Computed values

DFT-HSE06 run on CsAgHgSe2 (space group Cmme) finished: computed band-gap energy = 1.40 eV
DFT-HSE06 run on Ga3Al2As5 (space group I-4m2) finished: computed band-gap energy = 1.83 eV; vs experimental value: Al0.40Ga0.60As (alloy, F-43m): band gap = 1.92 eV (film, 296 K, band-edge photoluminescence peak energy, composition by AES)
DFT-PBE run on palladinite (palladium oxide) finished: computed band-gap energy = 0.00 eV; vs experimental value: band gap = 1.0 eV
DFT-r2SCAN run on UCuPO (space group P4/nmm) finished: computed band-gap energy = 0.17 eV